reaction Rh(acac)(cod)* + H* → Rh(cod)* + Hacac* on Rh(211) precovered with 11.2 H per nm², 1.78 nm² cell, Hacac: acetylacetone (enol), acac: acetylacetonate, cod: 1,5-cyclooctadiene; rev-vdW-DF2 (remark: the barrier may be too high, as the path starts above the reactants' lowest state; the barrier may be too low, as DFT didn't follow the whole path; DFT didn't follow the whole path); rhodium-oxygen distance in the activated complex (bond being broken) 2.09 Å; O-H separation at the saddle point for the nascent bond 1.38 Å; ν‡ (magnitude of the imaginary frequency, fixed slab) 842 1/cm; Bader charge on the adsorbate in the transition state (net) 0.06 e; ZPE correction to the forward barrier 0.01 eV